SCAN gives MgZn3O4 in Amm2 (-1.2% biaxial strain in the (010) plane) a CBM effective mass of 0.25 m₀.
PET-MAD-S 1.6 (machine-learned potential) gives Ta$_4$NbC$_5$ in R$\bar{3}$m an elastic tensor component C$_{44}$ of 200.2 GPa, a Voigt-Reuss-Hill Poisson ratio ν$_{VRH}$ of 0.268, a polycrystalline longitudinal sound velocity of 5.722 km/s, an aggregate shear-wave velocity V$_S$ of 3.224 km/s and an elastic Debye temperature θ$_D$ of 478.0 K.
PET-MAD-S 1.6 (machine-learned potential) predicts that Sn2Si4CGe5 in Cm has an elastic Debye temperature θ$_D$ of 363.3 K.
optB88-vdW gives alpha-SnO in P4/nmm a softest optical mode frequency at q = 0 (negative if unstable) of 109.7 cm^-1.